Formula	Symmetry	Case	Functional	Remark	Result
Eu-doped m-HfO2 (P21/c), 18.8 cat% Eu, with 4.69% compensating O vacancies	-	fully relaxed Hf26Eu6O61 supercell, one special quasi-random structure	PBEsol	not checked against measurements; 4f levels left out	computed E_g (counting any defect levels) 3.83 eV
Ta4N3	I4/mmm	Sb on Ta's site, vacancy-ordered rock-salt structure, the lowest of the inequivalent sites	RPBE on r2SCAN geometries	not checked against measurements	dissolution energy of Sb with elemental bulk Sb and Ta as reference states 4.24 eV
surface reaction Ru(acac)2(CO)2* -> Ru(acac)(CO)2* + acac* on the (0001) surface of Ru precovered with 5.7 CO per nm²	-	1.59 nm² cell, acac: acetylacetonate	rev-vdW-DF2	a lower path may have been missed; DFT didn't follow the whole path	r(Ru···O) of the scissile bond in the transition structure 2.67 angstrom; ν_imag of the transition state (magnitude, slab frozen) 60 1/cm; q_Bader(ads) at the TS -0.58 e; ZPE(TS) − ZPE(reactant state) 0.03 eV
supported cluster of 4 manganese atoms on bare β-Si3N4(0001)	-	unreacted adsorbed state	HSE06+D3(BJ)//r2SCAN+rVV10	the same calculation in r2SCAN+rVV10 missed its lab check; an atom lies within the surface; its magnetic state differs between methods; the surface is metastable, as it has a lower form; the flat form isn't level	E_upright/heaped − E_flat 0.62 eV
hydroxylated (101) face of α-cristobalite SiO2 with 4.9 OH nm⁻² present as single silanols	-	band of the O-H stretch of hydrogen-bonded OH bonded to Si (one mode per cell) at the reacting site before the step O-HfCl3* + iPrOH → O-HfCl2(OiPr)* + HCl (earlier: HfCl4 binds at O-H and loses Cl as HCl), computational cell 1.6 nm² in area	PBEsol	such values missed their lab check in r2SCAN+rVV10	ω_harm 3441 1/cm
RuO2	P42/mnm	interstitial B, most stable site, B next to 4 O, B taken from α-rhombohedral B	PBEsol on rescaled r2SCAN geometries	not checked against measurements; run without spin, though r2SCAN would give the crystal moments	dissolution energy neglecting zero-point vibrations -1.54 eV
gas-phase dissociation Hf(CF3)(NMe2)3 → Hf(NMe2)3 + CF3	-	-	ωB97M-V//ωB97X-D3(BJ)	not checked against measurements	bond cleavage energy at 0 K 3.90 eV
substrate-free Hf0.5Zr0.5O2 film with a thickness of 6 cation layers, cut parallel to the (100) plane of the polar Pca21 crystal	-	polarization along c, layer-ordered Hf/Zr, 1×2 surface cell, clean faces, 1 Mg on Hf sites and 1 O vacancy per 51 Å², dopants in the surface cation layer on the side whose vacuum level was lower in the undoped film	one-shot HSE06 on r2SCAN+rVV10 orbitals and geometries	not checked against measurements; the k-mesh can miss a band edge	ionisation energy at the face with the higher vacuum level before doping 8.36 eV; IE on the side of the slab with the lower vacuum level before doping 8.08 eV; χ at the face whose vacuum level was higher before doping 3.15 eV; EA, face with the lower undoped vacuum level 2.87 eV; computed E_g (counting any surface states) 5.21 eV
prereaction complex for the ligand exchange CuCl(g) + GeH4(g) → CuH(g) + GeH3Cl(g)	-	S = 0	ωB97X-D3(BJ)	-	entropy minus the summed entropies of the isolated reactants, all at 1 bar and 298 K -106.3 J/(mol K); internuclear distance R(Cu–Ge) of the additional bond between the two reactant fragments 2.50 angstrom; MBO of the extra Cu–Ge bond between the two reactants 0.42; Hirshfeld charge of the first reactant fragment -0.13 e
non-crystalline InGaZnO4 formed by cooling at 3 kelvin per picosecond	-	In atom (bonded to 5 O; 3.90 Å from the defect) at an O vacancy with one H 2.1 Å away (charge -1; as H on metal; the missing O was bonded to 2 In, 1 Ga and 1 Zn; the metals nearest to the vacant site are In at 1.3 Å, In at 2.1 Å, Ga at 2.3 Å, Zn at 2.7 Å and Ga at 3.4 Å)	r2SCAN	not checked against measurements; a learned potential made the glass; metals trap two of the electrons, and in HSE06 such forms are almost never as stable as charge +1; without the cell's charged background, about 0.2 eV higher per unit of positive charge; with the core hole its sign may differ	initial-state In 1s core-level binding energy shift relative to the In average in the defect-free film 0.12 eV; defect-induced initial-state shift in the In 1s binding energy of the same atom -0.04 eV
Ti3SiC2	P6_3/mmc, no. 194	vacancy-mediated Mg diffusion, replacing silicon, with a silicon-site vacancy as its partner	RPBE on r2SCAN geometries	the same calculation in r2SCAN missed its lab check; diffusion in real samples may be far faster	activation energy of diffusion with equilibrium vacancies, referenced to bulk Si 3.09 eV
Rh(111) (clean)	-	band of the skeletal bend at C bonded to Ni, O and Rh (mixed with the skeletal bend at Ni bonded to three C and three Rh; skeletal bend at Rh bonded to C, Ni and 9 Rh; the higher in wavenumber of 2 such; 3 modes per cell) at the reacting site after the step Ni(CO)4 → Ni(CO)3* + CO*, computational cell 1.0 nm² in area	r2SCAN+rVV10	not checked against measurements; the product may have lower forms	IR intensity per cell with the field normal to the surface 3.7 km/mol
BiSbTe3	P2/m, no. 10	P incorporated on the Te sublattice, ordered alloy, 2n site, 1 Sb + 2 Bi nearest neighbours at a mean 3.04 Å	DD-RSH-CAM	this method missed its lab check	most positive stable charge 0.00 e; lowest stable charge state q -1 e
the reaction Cu(CF3C(O)CC(CF3)O)* → Cu* + CF3C(O)CC(CF3)O* on Al/Cu-terminated θ-CuAl2(101)	-	-	r2SCAN+rVV10//rev-vdW-DF2	the same calculation in rev-vdW-DF2 missed its lab check; an earlier saddle may be higher	activation energy from the adsorbed reactant 0.55 eV
amorphous In-Zn-O with In:Zn = 2:1	-	O atom (bonded to 2 In and 1 Zn; 3.63 Å from the defect) at an O vacancy holding one H (charge -1; as H on metal; the missing O was bonded to 3 In; nearest metals In at 1.7 Å, In at 2.3 Å, In at 2.5 Å, In at 3.0 Å and In at 3.0 Å)	r2SCAN	not checked against measurements; a learned potential made the glass; the structure isn't a minimum in HSE06; it may ionize in a larger cell; metals trap two of the electrons, and in HSE06 such forms are almost never as stable as charge +1; without the cell's charged background, about 0.2 eV higher per unit of positive charge; with the core hole its sign may differ	initial-state O 1s core-level binding energy shift relative to the O average in the defect-free film -0.04 eV; defect-induced initial-state shift in the O 1s binding energy of the same atom 0.02 eV
elementary step CF2C(O)CC(CF2)O* → CF2C(O)CC(CF)O* + F* on the Al/Cu-terminated η2-CuAl(001) surface, with cell axes ordered b < c < a	-	-	r2SCAN+rVV10//rev-vdW-DF2	the same calculation in rev-vdW-DF2 missed its lab check; the saddle has no imaginary mode on a rigid slab	activation energy from the adsorbed reactant 0.31 eV
diffusion of the Si vacancy along the coincidence interface of B20 CoSi(001) with Ta-terminated WC-type TaN(0001)	-	8:21 heterointerface supercell, azimuthal angle 0°, misfit strain of -0.5% and -1.5% accommodated in TaN	RPBE	the same calculation in r2SCAN missed its lab check; an idealized interface; not relaxed in its magnetic state; the interface was relaxed in a higher electronic state	energy barrier to migration along [100] 1.92 eV; energy barrier to migration along [010] 1.92 eV; lowest activation energy for migration along the boundary minus that in the bulk 1.00 eV; migration barrier in the easiest direction minus the bulk's, plus the segregation energy -0.42 eV
bilayer heterojunction with a HfS2 top layer and a polar CuBiP2S6 bottom layer	-	√3×√3/1×1 supercell, twist angle 30°, polar layer strained to match, its polarization pointing away from HfS2, which is on its Cu-free side	HSE06-D3(BJ) on r2SCAN+rVV10 geometries	not checked against measurements	electrostatic potential difference (top vacuum minus bottom vacuum) -0.303 V
H interstitial adjacent to the In-terminated InP(001)/Al2O3 interface	-	0.5 Å into the amorphous Al2O3 from interface 2, the lower cation-terminated (001) face of InP against Al2O3, bonded to 1 O at charge +1	HISS	one site in one model; shallow levels aren't counted; includes a wider rearrangement of the stack	sole stable charge state within the InP band gap 1 e
O dangling bond (backed by one Si) with added F near the interface of SiO2 on Si(001) (model 2)	-	depth in a-SiO2 = 3.8 Å, relative to interface 2	HSE06	one site in one model	net spin moment of the cell at charge 0 0.00 μB; d(F–O), shortest bond of the F atom, q = 0 1.417 angstrom; IAO partial charge on F (charge state 0) -0.13 e
CH3CH2O on Mo(110) with 5.3 preadsorbed I atoms per nm²	-	slab area 1.12 × 10⁻¹⁴ cm² per cell	rev-vdW-DF2	the layer rearranges into a higher form than its reference, and a lower one may exist	shortest O-Mo distance (adsorbate O, surface Mo) 2.11 angstrom; carbon–hydrogen bond length in the adsorbate 1.10 angstrom; d(C–C) in the adsorbate 1.50 angstrom; carbon–oxygen bond length in the adsorbate 1.46 angstrom
TiSi2(131) surface step SiClOCH(CH3)2(ad) → SiOCH(CH3)2(ad) + Cl(ad) (Strukturbericht C54, Si/Ti-terminated, cell edges a < b < c)	-	-	optB88-vdW//rev-vdW-DF2	the same calculation in rev-vdW-DF2 missed its lab check; no saddle, and the path may rise further	energy barrier of the proposed pathway from the adsorbed reactant 0.02 eV
non-crystalline CaMgSi2O6	-	one triplet O2 molecule, transition-state structure in one cell's limiting constriction, whose centre lies 1.91 Å from the nearest atom of the undistorted network, shortest contact 2.16 Å from guest O to host Mg	r2SCAN+rVV10	a learned potential made the glass; bonds of the glass change; the search can miss sites where the gas takes an electron or reacts; what the saddle joins is unconfirmed; one of the path's saddles is unconfirmed, so the barrier may be too low; the top is approximate, as no saddle converged	net molecular charge (Bader) -0.21 e; proportion of the isolated molecule's spin that remains localised on it 0.91; molecular bond length d 1.240 angstrom; maximum displacement d_max of any glass atom 0.78 angstrom; glass strain energy 0.66 eV
GaN(0001) at θ(Cl) = 0.75 ML with respect to top-layer Ga	-	etch step *GaCl2 + HCl(g) → *GaCl2-Cl + H (on 1 N), where Cl is shared with Ga and Ga (HCl splitting its H-Cl bond), periodic surface cell, 1.05 nm² in area	rev-vdW-DF2//r2SCAN+rVV10	not checked against measurements; a higher saddle may lie on the way; a lower path may exist; the polar slab has an unscreened field; the saddle covers only a later part of the step	E_a from the adsorbed state 2.12 eV; E_TS relative to the separated reactants 1.94 eV; overall activation barrier (maximum energy increase from any state to a subsequent one) 2.12 eV